Simulation summary

trigonal Ta3HfCN3 [#156]
functional: PBEsol
remark: without LO-TO splitting
highest Γ-point phonon frequency: 724 1/cm

cubic InAgAuY [#216]
functional: WC
remark: without LO-TO splitting
highest Γ-point phonon frequency: 162 1/cm